First-principles data

r2SCAN+rVV10 with HSE06 band edges run on monolayer YOI stacked on monolayer WTeSe (remark: this method failed a lab check: barrier for holes) finished: ΔE_v (bottom layer relative to the top layer) = 1.47 eV
r2SCAN+rVV10 with HSE06 band edges run on monolayer PtSeS stacked on monolayer HfSe2 (remark: this method failed a lab check: barrier for holes) finished: ΔE_v (bottom layer relative to the top layer) = 0.811 eV